DFT results

[RPBE//rev-vdW-DF2] cyclo[C(C(C)(CH3))CHCHC(C)CHCH]_ad → cyclo[C(C(C)(CH3))CHCC(C)CHCH]_ad + H_ad on the (10-11) surface of Ru (remark: not checked against measurements): surface reaction energy ΔE, each adsorbate in its own cell = 0.13 eV
[optB88-vdW//rev-vdW-DF2] MoOF4* + Al* → MoOF3* + AlF* step on the (110) surface of Mo (remark: this method puts whole depositions too far uphill): surface reaction energy ΔE, each adsorbate in its own cell = -1.27 eV
[ωB97M-V//r2SCAN+rVV10] α-cristobalite SiO2(101) with 4.9 single silanols per nm², reaction O-SiH(NMe2)2* + H2O → O-SiH(NMe2)(OH)* + HNMe2 (co-reactant's ligand exchange; following O-H* + SiH(NMe2)3 → O-SiH(NMe2)2* + HNMe2; the grafted Si is bonded to one O of the surface), 1.63 nm² cell (remark: not checked against measurements; other bonds change too): E(separated products) − E(separated reactants) = -0.39 eV
[RPBE//rev-vdW-DF2] the reaction BF* + H* → HF* + B* on Rh(211) (remark: not checked against measurements): surface reaction energy ΔE, each adsorbate in its own cell = 1.36 eV